Simulation summary

Formula & Method & Remark & E$_{form}$ [eV atom⁻¹] \\
\hline
rhombohedral silver fulminate (AgNCO) & DFT (LDA) & doubtful: it includes the strain energy of another functional's geometry & 0.24 \\